Simulation summary

NiFe₃ (R3̄m) by PBEsol -> total magnetic moment per atom 2.04 μB per atom
(101̄0)-oriented Ni₃MnMg₂ surface (P6₃/mmc), 8.4 Å film by PET-OMat-S (machine-learned potential) -> surface energy σ 1.55 J/m2
Zr6CoAs2 (P31m) by optB86b-vdW -> electronic DOS in a window of about ±0.4 eV centered on the Fermi energy 0.873 states/eV per atom
ordered Sr₀.₅Ca₀.₅Y₂S₄ (R3m), neutral sulfur interstitial (Sᵢ), 28-atom cell, from the pure elements by r2SCAN+rVV10 -> energy of formation 0.30 eV
TaNi2P2, (11-20) film, about 15 Å thick (on the ordered crystal's own axes) by vdW-DF-C09 -> electronic DOS in a window of about ±0.2 eV centered on the Fermi energy 0.566 states/eV per atom
(010)-oriented In₃Mg₂Ca₃ surface (Immm), 7.4 Å film by LDA (remark: doubtful) -> electronic DOS in a window of about ±0.2 eV centered on the Fermi energy 0.817 states/eV per atom
Al₃MoTi₂ (Cmmm) by HSE12 -> calculated E_gap 0.00 eV
RuIr5 (Cmmm) by rMS-RPBEl -> calculated E_gap 0.00 eV
(110)-oriented ordered Mg₀.₅Zn₀.₅Sc surface (Fm3̄m), 9.7 Å film by PBEsol -> E_vac − E_F 3.86 eV
In₄TlI₅ (C2/m), substitutional cadmium impurity at the indium site (CdIn) (site 2 of 2), 1 in 12 by PBEsol -> cell spin magnetic moment 1 Bohr magnetons, maximum local spin moment 0.381 Bohr magnetons
anti-ThCr2Si2-type BiLa₂O₂, substitutional chlorine impurity at the oxygen site (ClO), 1 in 10 by MS1 (remark: doubtful: it includes the strain energy of another functional's geometry) -> ΔE_sub 3.60 eV
CsPdO6I (P312) by MACE-MPA-0 (machine-learned potential) -> shear modulus (VRH average) 13.39 GPa, polycrystalline Young's modulus (Hill) 35.50 GPa, C11 92.83 GPa, C12 43.02 GPa, C13 9.93 GPa, C33 38.47 GPa
Al₃Ta₅C (P3̄1m) by r2SCAN -> cell parameter a 7.764 Å, cell parameter along the c axis 5.312 Å
SnCr₂ZnO₆ (R3), substitutional nitrogen impurity at the oxygen site (NO) (site 2 of 2), 1 in 24 by PBEsol -> ΔE_sub 3.36 eV
ordered Sn₀.₇₅Ge₀.₂₅Te₀.₃₇₅Se₀.₆₂₅ (I4/mmm) by r2SCAN -> average volume per atom 27.8 Å3/atom
Hg₂Ba₃P₄ (C2/m) by PBEsol -> average distance between Hg and its 4 nearest neighbours 2.692 Å